First-principles data

Task: estimate the r2SCAN+rVV10 result for the band of the symmetric Ge-H stretch of GeH3 bonded to Si (one mode per cell) at the reacting site after the step Ge2H6(g) → GeH3* + GeH3* (at neighbouring atoms of two dimers in one row (bare Si and bare Ge)) on otherwise H-passivated Si(001)-(2×1) surface (2.4 nm² cell) (remark: the product may have lower forms).
Answer: average interatomic distance in the bonds that stretch 1.529 angstrom and bond-parallel Cartesian force constant k$_{∥}$ between the two bonded atoms 15.7 eV/Å²

Q: What does r2SCAN+rVV10 give for the band of the C-C stretch of CH bonded to two C and Hf (mixed with the bend of CH bonded to two C and Hf; C-C stretch of CH3 bonded to C; the 3rd highest in wavenumber of 3 such; 2 modes per cell) at the reacting site after the step O-H* + Hf(MeCp)2Me(OMe) → O-Hf(MeCp)2(OMe)* + CH4 on (101)-oriented alpha-cristobalite SiO$_{2}$ with 4.9 Q3 Si-OH surface sites per nm² (1.6 nm² cell) (remark: the product may have lower forms)?
A: The average interatomic distance in the bonds that stretch is 1.417 angstrom, the bond-parallel Cartesian force constant k$_{∥}$ between the two bonded atoms is 28.9 eV/Å² and the participation of the named motion in the band is 40 %.

Q: What does PBEsol give for the band of the antisymmetric N-H stretch of weakly hydrogen-bonded NH2 bonded to Si (3 modes per cell) at the reacting site before the step N-H* + Hf(OMe)4 → N-Hf(OMe)3* + MeOH on β-Si$_{3}$N$_{4}$(0001) functionalized with NH$_{2}$ at 6.0/nm² and NH at 6.0/nm² (1.5 nm² cell)?
A: The average interatomic distance in the bonds that stretch is 1.023 angstrom.